Computed values

1. reaction Ru(Me-amd)2(CO)2* → Ru(Me-amd)2(CO)* + CO* on Ru(10-15) precovered with 11.8 H per nm², 1.69 nm² cell, Me-amd: N,N'-dimethylacetamidinate: RPBE//rev-vdW-DF2 (remark: DFT didn't follow the whole path) change in apparent activation energy relative to the clean surface, both measured from the gas phase 1.87 eV
2. the reaction IrF6* → IrF5* + F* on Ir(211) precovered with 3.7 Si per nm², 1.09 nm² cell: RPBE//rev-vdW-DF2 (remark: the clean surface was searched harder than the layer; the clean surface's value is doubtful; further bonds break past the saddle; it binds differently on the clean surface; the top lies below the separated reactants or products) change in apparent activation energy relative to the clean surface, both measured from the gas phase -1.10 eV